Calculated properties

Ba2PbThO6 (space group P21/c) by r²SCAN shifted to the HSE06 gap → refractive index nb at 589 nm 2.10, refractive index at 589 nm for light polarized nearly perpendicular to the ab plane 2.10, refractive index at 589 nm for light polarized at 9° to a 2.12
RhPu2N2 (space group #139) by r2SCAN meta-GGA → E_form -1.3 eV per atom
Ti2CoZn2 (space group #139) by r2SCAN meta-GGA → free-carrier plasma energy without interband screening 3.20 eV, lowest bulk plasmon energy 14.86 eV, total solar absorptance of an opaque surface 44 %, visible transmittance T_vis at a film thickness of 10 nm 21 %, ⟨ε2^inter⟩ (800–2500 nm) 35
Cs3CaPb2Cl9 (space group #164) by r²SCAN+rVV10 → hole effective mass in the ab plane 0.88 m_0, hole effective mass along the c axis 0.69 m_0
Pd4Zn3In (space group R-3m) by r2SCAN meta-GGA → 400–700 nm absorption cross section per volume of a sphere in water in the small-particle limit 35 μm²/μm³, 700–1350 nm absorption cross section per volume of a sphere in water in the small-particle limit 2.7 μm²/μm³
Y2Rh2Al (space group Immm) by r2SCAN meta-GGA → bulk elastic modulus 112 GPa
FeAl2TeO8 (space group Cmmm) by HSE06 hybrid DFT → calculated band gap 2.9 eV
MgPd2Cu2 (space group #12) by r2SCAN meta-GGA → single-crystal elastic constant C11 200 GPa, single-crystal elastic constant C12 111 GPa, single-crystal elastic constant C13 94.3 GPa, single-crystal elastic constant C22 169 GPa, single-crystal elastic constant C23 117 GPa, single-crystal elastic constant C33 198 GPa